1. trigonal RbAgTiF<sub>6</sub> (rubidium silver titanium fluoride) in P312: r2SCAN+D3(BJ)-ATM (remark: doubtful) mean electron mass 6.20 electron masses
2. KRbTlI3 in C2/c: r2SCAN (remark: doubtful) mean electron mass 0.45 electron masses
3. Rb2K2Sr3CaP4 in Fmm2: PBEsol mean electron mass 0.26 electron masses
4. tetragonal SrAgSeCl in P4/nmm: r2SCAN mean electron mass 0.27 electron masses
5. cubic perovskite CsMgCl3 in Pm-3m: r2SCAN mean electron mass 0.38 electron masses
6. monoclinic AuPS<sub>2</sub> in Pm: BEEF-vdW mean electron mass 0.41 electron masses
7. LuRhH6 in R-3m: LDA mean electron mass 0.50 electron masses
8. rhombohedral NaGeP in R3m: SCAN mean electron mass 0.28 electron masses
9. cubic Fr<sub>2</sub>KYCl<sub>6</sub> (francium potassium yttrium chloride) in Fm-3m: r2SCAN+SOC mean electron mass 0.86 electron masses
10. tetragonal Cd<sub>5</sub>S<sub>2</sub>Te<sub>3</sub> in I-4m2: r2SCAN mean electron mass 0.10 electron masses
11. monoclinic GaAlInB<sub>2</sub>N<sub>5</sub> in Cm: PBEsol mean electron mass 0.36 electron masses
12. Rb2TiCl2Br4 in C2/m: PBEsol (remark: doubtful) mean electron mass 2.09 electron masses
13. monoclinic Na<sub>5</sub>LiO<sub>6</sub> (sodium lithium oxide) in Cm: r2SCAN mean electron mass 1.05 electron masses
14. orthorhombic HfSi<sub>2</sub>C<sub>3</sub> in Pmm2: PBEsol (remark: doubtful: the gap is so narrow that the bands may be inverted) mean electron mass 0.38 electron masses
15. HfGeO4 in P21212: MGGAC mean electron mass 0.47 electron masses
16. orthorhombic SnSi<sub>5</sub>Ge<sub>4</sub> in Imm2: HSE06 (remark: doubtful) mean electron mass 0.26 electron masses
17. ScGaCu2O4 in P-3m1, 1 + 1 superlattice: PBEsol mean electron mass 0.47 electron masses
18. rhombohedral Ga<sub>3</sub>Al<sub>4</sub>Sb<sub>7</sub> (gallium aluminum antimonide) in R3m: PBEsol mean electron mass 0.04 electron masses
19. BaSrIn4O8 in Pm: HSE06 mean electron mass 0.32 electron masses
20. monoclinic SrCaAl<sub>4</sub>O<sub>8</sub> (strontium calcium aluminum oxide) in Pm: r2SCAN+rVV10 mean electron mass 1.28 electron masses
21. In2Ga5AlAs8 in P3m1: r2SCAN mean electron mass 0.05 electron masses
22. trigonal BaLuO<sub>6</sub>Br in P312: LDA mean electron mass 0.60 electron masses
23. rhombohedral Pb<sub>4</sub>SSe<sub>2</sub>Te in R3m: MN15-L mean electron mass 0.39 electron masses
24. PbB2ZrS6 in R-3: TASK mean electron mass 0.53 electron masses